DFT results

Mn5Si3-type pentatitanium trisilicide | time-dependent LDA | main peak of electron energy loss by TDDFT 18.6 eV
Sr3RuO6 (P21/c) | time-dependent r2SCAN | main peak of electron energy loss by TDDFT 32.5 eV
IrAl5 (I4/mcm) | time-dependent LDA | main peak of electron energy loss by TDDFT 16.8 eV
Ni2GaS3 (Cc) | time-dependent r2SCAN | main peak of electron energy loss by TDDFT 20.2 eV
Rh2DySi2 (P4/nmm) | time-dependent r2SCAN | main peak of electron energy loss by TDDFT 20.0 eV
MnBa2S3 (Pnma) | time-dependent r2SCAN | main peak of electron energy loss by TDDFT 24.3 eV
NaCl-type thorium mononitride | time-dependent r2SCAN | main peak of electron energy loss by TDDFT 32.6 eV
RuBi12O20 (I23) | time-dependent r2SCAN | main peak of electron energy loss by TDDFT 19.3 eV
CoC4N2H4Cl2 (Cmmm) | time-dependent r2SCAN | main peak of electron energy loss by TDDFT 23.6 eV
HfTiCN (R3m) | time-dependent r2SCAN | main peak of electron energy loss by TDDFT 23.6 eV
AgCaSb (Pnma) | time-dependent r2SCAN | main peak of electron energy loss by TDDFT 13.6 eV
B2 GaIr | time-dependent r2SCAN | main peak of electron energy loss by TDDFT 24.5 eV
MoCa3O6 (P2_1/c) | time-dependent r2SCAN | main peak of electron energy loss by TDDFT 36.4 eV
Mn2TlS4 (P2/m) | time-dependent r2SCAN | main peak of electron energy loss by TDDFT 20.2 eV
Hf2GeSi3 (C2221) | time-dependent r2SCAN | main peak of electron energy loss by TDDFT 19.1 eV
Ir2DySi2 (P4/nmm) | time-dependent r2SCAN | main peak of electron energy loss by TDDFT 20.8 eV
AgAl3As2Te2 (P-4m2) | time-dependent r2SCAN | main peak of electron energy loss by TDDFT 15.2 eV
perovskite holmium chromite | time-dependent r2SCAN | main peak of electron energy loss by TDDFT 37.1 eV
La2CoIrO6 (P21/c) | time-dependent r2SCAN | main peak of electron energy loss by TDDFT 31.2 eV
Co19Si8B4 (C2) | time-dependent r2SCAN | main peak of electron energy loss by TDDFT 24.0 eV
Cr4GaS8 (F-43m) | time-dependent r2SCAN | main peak of electron energy loss by TDDFT 21.7 eV
Co3Ir5 (C2/c) | time-dependent r2SCAN | main peak of electron energy loss by TDDFT 31.4 eV
Zn2SiO5 (Imm2) | time-dependent r2SCAN | main peak of electron energy loss by TDDFT 20.7 eV
BiRbSiS4 (P2_1/c) | time-dependent r2SCAN | main peak of electron energy loss by TDDFT 18.3 eV